D022 TaPd3 (I4/mmm) (+1% biaxial strain in the (110) plane, other dimensions held) was studied in EAM (force field), where its E(ε) − E(0) equals 4.258 meV atom⁻¹ and its average of the two in-plane principal stresses (tension taken as positive) equals 4.191 GPa.

Within hybrid DFT (HSE06), In2Al6AsPSb6 (Cm) (ε_biax = -4.5% in the (001) plane, all other strains zero) (remark: doubtful: two programs disagree under PBEsol) is found to have an E(ε) − E(0) of 55.61 meV atom⁻¹.

Within EAM (force field), AgCu2Al (Pm) (-1.2% uniaxial strain along [010]) is found to have an E(ε) − E(0) of 0.637 meV atom⁻¹ and a uniaxial stress (tension positive) of -1.177 GPa.

Within PET-OMAD-S (machine-learned potential), Cd3GeS3Te (Amm2) ((001) biaxial strain, ε = -4.5%) is found to have an E(ε) − E(0) of 15.89 meV atom⁻¹ and an average of the two in-plane principal stresses (tension taken as positive) of -2.310 GPa.

Within MACE-MPA-0 (machine-learned potential), WNiP (P-62m) (uniaxial [0001] strain of -2.4%) is found to have an E(ε) − E(0) of 2.851 meV atom⁻¹ and a uniaxial stress (tension positive) of -2.922 GPa.

Rh2CoPtAl4 (R-3m) ((0001) biaxial strain, ε = +2%) was studied in MACE-MPA-0 (machine-learned potential), where its E(ε) − E(0) equals 11.45 meV atom⁻¹ and its average of the two in-plane principal stresses (tension taken as positive) equals 6.663 GPa.

MgZn2O3 (I-4m2) ((110) biaxial strain, ε = +1%) was studied in PET-OMat-S (machine-learned potential), where its E(ε) − E(0) equals 0.906 meV atom⁻¹ and its average of the two in-plane principal stresses (tension taken as positive) equals 1.117 GPa.

Mo2Co5Rh (Amm2) ((010) biaxial strain, ε = +1%) was studied in PET-OMat-S (machine-learned potential), where its E(ε) − E(0) equals 3.193 meV atom⁻¹ and its average of the two in-plane principal stresses (tension taken as positive) equals 4.216 GPa.

Within DFT (r2SCAN), Hg3ZnS2Se2 (Cmm2) (-3% uniaxial strain along [100], other dimensions held) is found to have an E(ε) − E(0) of 6.248 meV atom⁻¹ and a uniaxial stress (tension positive) of -2.510 GPa.

Within MACE-MPA-0 (machine-learned potential), Y6In3O2 (I4/mmm) ((001) biaxial strain, ε = +1.6%) is found to have an E(ε) − E(0) of 4.472 meV atom⁻¹ and an average of the two in-plane principal stresses (tension taken as positive) of 1.773 GPa.

Y7Ni2TeSe (Imm2) (uniaxial [001] strain of -0.5%) was studied in DFT (r2SCAN), where its E(ε) − E(0) equals 0.125 meV atom⁻¹ and its uniaxial stress (tension positive) equals -0.348 GPa.

Within PET-MAD-S 1.6 (machine-learned potential), Ga2SeSTe (Cc) (+3% shear strain between [010] and [001]) is found to have an E(ε) − E(0) of 1.760 meV atom⁻¹ and a stress in shear of 0.675 GPa.

ordered Ga0.5Al0.5Se (I4/mcm) ((001) biaxial strain, ε = +1%) was studied in PET-MAD-S 1.6 (machine-learned potential), where its E(ε) − E(0) equals 0.843 meV atom⁻¹ and its average of the two in-plane principal stresses (tension taken as positive) equals 0.552 GPa.

Within DFT (r2SCAN), La2FeRhGe4 (Amm2) ((010) biaxial strain, ε = +1.5%) is found to have an E(ε) − E(0) of 4.577 meV atom⁻¹ and an average of the two in-plane principal stresses (tension taken as positive) of 2.594 GPa.

Mo3Pt5 (Pmm2) (uniaxial [100] strain of +3.6%) was studied in PET-OMat-S (machine-learned potential), where its E(ε) − E(0) equals 11.23 meV atom⁻¹ and its uniaxial stress (tension positive) equals 6.943 GPa.

Within PET-OMat-S (machine-learned potential), Nb5Mn4Ru (P4/mmm) (+1% biaxial strain in the (001) plane) is found to have an E(ε) − E(0) of 3.329 meV atom⁻¹ and an average of the two in-plane principal stresses (tension taken as positive) of 3.580 GPa.